First-principles data

* α-quartz SiO2 in P3221, F on O's site next to Sn on Si's site, net spin 1 μB at charge 0 and 0 μB at charge -1, in a metastable form at charge -1: r²SCAN (remark: it has rearranged away from the named sites; such values missed their lab check) reorganization energy in charge state 0, from the optimized geometry of charge state -1 1.20 eV, Huang–Rhys factor S for relaxation in charge state 0 from the geometry of charge state -1 62, accepting-mode phonon energy ħΩ for charge state 0, along the 0/-1 configuration coordinate 15 meV, reorganization energy in charge state -1, from the optimized geometry of charge state 0 1.34 eV, Huang–Rhys factor S for relaxation in charge state -1 from the geometry of charge state 0 56, accepting-mode phonon energy ħΩ for charge state -1, along the 0/-1 configuration coordinate 19 meV
* beta-Si3N4 in P63/m, C on Si's site next to Ti on Si's site, net spin 0 μB at charge 0 and 1 μB at charge -1, in a metastable form at charge -1: DD-r2SCAN (remark: such values missed their lab check) reorganization energy in charge state 0, from the optimized geometry of charge state -1 0.82 eV, Huang–Rhys factor S for relaxation in charge state 0 from the geometry of charge state -1 11, accepting-mode phonon energy ħΩ for charge state 0, along the 0/-1 configuration coordinate 66 meV, reorganization energy in charge state -1, from the optimized geometry of charge state 0 0.81 eV, Huang–Rhys factor S for relaxation in charge state -1 from the geometry of charge state 0 11, accepting-mode phonon energy ħΩ for charge state -1, along the 0/-1 configuration coordinate 63 meV
* zinc selenide, P substituting for Se, net spin 1 μB at charge 0 and 0 μB at charge -1: HISS (remark: from an extrapolated curve; such values missed their lab check) reorganization energy in charge state 0, from the optimized geometry of charge state -1 0.38 eV, Huang–Rhys factor S for relaxation in charge state 0 from the geometry of charge state -1 22
* 4H-silicon carbide, C-site vacancy neighboring interstitial H, on the hexagonal site of C, net spin 1 μB at charge +2 and 0 μB at charge +1, in a metastable form at charge +1: DD-r2SCAN (remark: one charge is never the lowest (negative U); such values missed their lab check) reorganization energy in charge state +2, from the optimized geometry of charge state +1 0.71 eV, Huang–Rhys factor S for relaxation in charge state +2 from the geometry of charge state +1 16, accepting-mode phonon energy ħΩ for charge state +2, along the +2/+1 configuration coordinate 40 meV, reorganization energy in charge state +1, from the optimized geometry of charge state +2 0.64 eV, Huang–Rhys factor S for relaxation in charge state +1 from the geometry of charge state +2 14, accepting-mode phonon energy ħΩ for charge state +1, along the +2/+1 configuration coordinate 42 meV